gaseous Ru(CO)2(N2), name: dicarbonyl(dinitrogen)ruthenium by ωB97M-V//ωB97X-D3(BJ) (remark: not checked against measurements) => ionization energy without geometry relaxation 7.21 eV, EA_v 1.05 eV, adiabatic electron affinity 1.27 eV, anion vertical electron detachment energy (VEDE) 1.57 eV
gaseous RuO2, name: ruthenium dioxide by B2GP-PLYP-D3(BJ)//ωB97X-D3(BJ) => ionization energy without geometry relaxation 9.78 eV
gaseous GeS2, name: germanium disulfide by ωB97M-V//ωB97X-D3(BJ) => ionization energy without geometry relaxation 10.07 eV
gaseous AlH2(OSiH3), name: dihydrido(siloxo)aluminium by CCSD(T)//ωB97X-D3(BJ) (remark: not checked against measurements) => ionization energy without geometry relaxation 10.91 eV, adiabatic IE 10.44 eV, adiabatic electron affinity 0.34 eV, anion vertical electron detachment energy (VEDE) 1.21 eV
gaseous CrOCl, name: chlorooxochromium by r2SCAN-D4//ωB97X-D3(BJ) (remark: not checked against measurements) => ionization energy without geometry relaxation 9.29 eV, EA_v 1.62 eV, adiabatic electron affinity 1.84 eV, anion vertical electron detachment energy (VEDE) 2.06 eV
gaseous SiH2(vinyl), name: dihydrido(vinyl)silicon by ωB97M-V//ωB97X-D3(BJ) (remark: not checked against measurements) => ionization energy without geometry relaxation 7.74 eV, adiabatic IE 7.03 eV, EA_v 0.86 eV, adiabatic electron affinity 1.37 eV, anion vertical electron detachment energy (VEDE) 1.83 eV
gaseous TaCl4(NC4H8), name: tetrachloro(pyrrolidino)tantalum by PBE0-D3(BJ)//ωB97X-D3(BJ) (remark: not checked against measurements) => ionization energy without geometry relaxation 9.25 eV, adiabatic IE 8.21 eV, EA_v 1.58 eV, adiabatic electron affinity 1.86 eV, anion vertical electron detachment energy (VEDE) 2.22 eV
gaseous SrBr, name: strontium monobromide by CCSD(T)//ωB97X-D3(BJ) (remark: not checked against measurements) => ionization energy without geometry relaxation 5.64 eV, adiabatic IE 5.63 eV, EA_v 1.22 eV, adiabatic electron affinity 1.30 eV, anion vertical electron detachment energy (VEDE) 1.29 eV
gaseous GaMe2(SiH3), name: dimethyl(silyl)gallium by B2GP-PLYP-D3(BJ)//ωB97X-D3(BJ) (remark: not checked against measurements) => ionization energy without geometry relaxation 9.04 eV, adiabatic IE 8.11 eV, adiabatic electron affinity 0.32 eV, anion vertical electron detachment energy (VEDE) 1.04 eV
gaseous Cr(CO)2, name: dicarbonylchromium by r2SCAN-D4//ωB97X-D3(BJ) => ionization energy without geometry relaxation 6.39 eV, adiabatic IE 6.19 eV
gaseous TaCl3I, name: trichloroiodotantalum by B2GP-PLYP-D3(BJ)//ωB97X-D3(BJ) (remark: not checked against measurements) => ionization energy without geometry relaxation 7.09 eV, adiabatic IE 6.83 eV, adiabatic electron affinity 1.90 eV
gaseous Se(NH2)2, name: diamidoselenium by r2SCAN-D4//ωB97X-D3(BJ) (remark: not checked against measurements) => ionization energy without geometry relaxation 8.75 eV, adiabatic IE 7.85 eV